α-Al2O3 (space group R-3c), C on Al's site next to Hf on Al's site, charge +1, spin 1/2, about C3 symmetry, nucleus: O with 1 C at 1.39 Å and 3 Al at 1.96 to 2.21 Å, 1.39 Å from the atom with the most spin, mean of 3 alike / DD-PBE0 on HSE06 geometries (remark: this charge is never the stable one) / a_iso(¹⁷O) -36.3 MHz / electron–nuclear dipolar coupling constant T for ¹⁷O (A∥ = A_iso + 2T) -12.7 MHz / ¹⁷O quadrupolar coupling constant CQ -9.34 MHz / spin density integrated over the atom's Voronoi cell 0.063 electrons
monoclinic HfO2 (space group P21/c), Rh on Hf's site, charge +2, spin 3/2, about C1 symmetry, nucleus: O with 1 Rh at 1.85 Å and 2 Hf at 2.25 to 2.45 Å, 1.85 Å from the atom with the most spin / HSE06 (remark: a lower, rearranged state exists) / a_iso(¹⁷O) -14.7 MHz / electron–nuclear dipolar coupling constant T for ¹⁷O (A∥ = A_iso + 2T) 13.2 MHz / ¹⁷O quadrupolar coupling constant CQ -3.53 MHz / EFG asymmetry parameter η 0.27 / spin density integrated over the atom's Voronoi cell 0.478 electrons / PAW-sphere s spin population of the atom 0.009 electrons